formula  theory  remark  N(E) within ~0.2 eV of EF [states/eV per atom]
Cr3Si-type Mo3Si  PBEsol  doubtful  0.500